crystal & symmetry & functional & refractive index perpendicular to the c axis at 589 nm & index of refraction along c at a wavelength of 589 nm \\
\hline
VMoF6 & R-3 & r2SCAN+U shifted to the HSE06 gap & 1.68 & 1.69 \\
La2SnI2 & P-3m1 & r2SCAN+rVV10 shifted to the HSE06 gap & 1.89 & 3.08 \\
Cs2KRuOF5 & I4mm & r2SCAN shifted to the HSE06 gap & 1.58 & 1.73 \\
Cs2CuI2Br4 & I4/mmm & r2SCAN+rVV10 shifted to the HSE06 gap & 2.40 & 2.76 \\